Calculated properties

compound, symmetry, system, functional, remark, result
reaction Ru(C2H5)Cp(CO)2* → RuCp(CO)2* + C2H5* on Ru(10-15) precovered with 11.8 H per nm², -, supercell area of 1.69 nm², rev-vdW-DF2, this method missed its lab check on clean surfaces' barriers, "ETS − EIS, with the adsorbed reactant as initial state 0.46 eV; TS energy vs. gas-phase reactant -1.59 eV"
amorphous In-Zn mixed oxide with a molar In-to-Zn ratio of 1:2, -, "In atom (with a share of the trapped electrons; neighbours O at 2.13, 2.16, 2.16, 2.22 and 2.25 Å; nearest metal Zn at 2.88 Å; 2.53 Å from the defect) at interstitial H (charge -1; as a hydroxyl; nearest metals Zn at 2.4 Å, In at 2.5 Å, Zn at 2.6 Å, In at 2.7 Å and Zn at 2.7 Å)", LAK on r2SCAN geometries, "such values missed their lab check, which had only other elements; a learned potential made the glass; it may ionize in a larger cell; metals trap two of the electrons, and in HSE06 such forms are almost never as stable as charge +1; the sign means little, as η is near 1", ¹¹⁵In NQCC (C_Q) -112 MHz; EFG tensor asymmetry 0.93
SiH2I on Si-terminated tetragonal MoSi2(112) with 2.4 (CH3)3CN nm⁻² preadsorbed, -, supercell area of 1.65 nm², rev-vdW-DF2, -, nearest-neighbor distance from adsorbate Si to surface Si 2.38 Å; length of the Si–H bond in the adsorbed state 1.50 Å; length of the Si–I bond in the adsorbed state 2.52 Å
regular Si-O bond adjacent to the SiO2/Si(001) interface, -, "0.5 Å into the Si from interface 1, total charge 0, reaction: Si-O + H2O → Si-OH + H-O", RPBE, one path at one site in one model; not checked against measurements, "ΔEIS vs. neutral site + H2O(g) 0.40 eV; saddle-point energy relative to the neutral site and H2O at infinite separation 1.77 eV; final-state energy on the reaction path, measured from the unreacted neutral site and isolated H2O 1.17 eV"
monoclinic HfO2, -, "silicon–zirconium defect pair (SiHf–ZrHf), charge +1, spin 1/2, about C1 symmetry, nucleus: Hf with 7 O at 2.05 to 2.23 Å, 2.18 Å from the atom with the most spin", r2SCAN on HSE06 geometries, the isotropic part lacks core polarization, isotropic hyperfine coupling constant of ¹⁷⁷Hf -9.61 MHz; ¹⁷⁷Hf anisotropic hyperfine parameter b (A∥ = a + 2b) 0.33 MHz
beta-Ga2O3, C2/m, "Cd on Ga's site, charge 0, spin 1/2, on the Ga site with 6 O at a mean 2.00 Å, about C1 symmetry, nucleus: Ga with 4 O at 1.82 to 1.88 Å, 1.88 Å from the atom with the most spin", DD-PBE0 on HSE06 geometries, the isotropic part lacks core polarization, ⁶⁹Ga isotropic hyperfine coupling -61.5 MHz; axial hyperfine coupling constant b of ⁶⁹Ga (with A∥ = a + 2b) 1.54 MHz
"(001)-oriented tetragonal P4mm PbTiO3 sandwiched between SrO-terminated SrRuO3(001) (bottom) and Au(001) (top), with the electrodes shorted", -, "film of 17 cation planes, TiO2-terminated on both sides, cubic SrRuO3 perovskite and fcc gold adopting the film's in-plane lattice, abrupt single-domain model, polarized away from the top interface by spontaneous reversal from the opposite polarity", PBEsol on r2SCAN+rVV10 geometries, "the same calculation in HSE06 missed its lab check; the top electrode is strained by up to 5.7%; sensitive to the k-mesh; carriers spilled into the film in r2SCAN+rVV10, so barriers and fields reflect a pinned band edge, not the interface", electron Schottky barrier height with polarization pointing away from the interface 0.79 eV; EC − EF at the interface that the polarisation points towards -0.30 eV; p-type SBH (polarization away from the interface) 0.82 eV; depth of the valence-band maximum below the electrode Fermi level (P toward the interface) 1.91 eV
SiHCl3* → SiCl3* + H* step on CsCl-type RuSi(110) with Ru/Si termination and 16.5 Ru atoms nm⁻² of precoverage, -, supercell area of 0.97 nm², rev-vdW-DF2, this method missed its lab check on clean surfaces' barriers; the program warned about an electronic state; the saddle is mainly another motion than the bond's breaking, TS energy vs. gas-phase reactant -0.61 eV